Simulation summary

* a 6-layer stack of WS2 in AbA BcB AbA BcB CaC AbA stacking, sites lettered from the bottom, anions in capitals: r2SCAN+rVV10 interlayer spacing between layers 1 and 2 from the bottom (nearest atomic planes) 3.131 Å, interlayer spacing between layers 2 and 3 from the bottom (nearest atomic planes) 3.120 Å, interlayer spacing between layers 3 and 4 from the bottom (nearest atomic planes) 3.118 Å, interlayer spacing between layers 4 and 5 from the bottom (nearest atomic planes) 3.119 Å, interlayer spacing between layers 5 and 6 from the bottom (nearest atomic planes) 3.131 Å